Calculated properties

ZnIr₂Se₄ (#227), temperature: 600, bands: hse06, carriers: electrons, doping: 19 by r2SCAN's bands fitted to HSE06's (with spin-orbit coupling) => input bandgap (HSE06+SOC) 1.60 eV
K₂AgAu₂ (#71), wavelength: 633, thickness: 10 by DFT-PBEsol => lowest of the three principal plasma energies 2.77 eV, ratio of the second-largest to the largest principal plasma energy 0.80, optical reflectance for 633 nm light 38 %, −ε′/ε″ (633 nm) 0.36, lightness L* 73, a* (redness/greenness) -7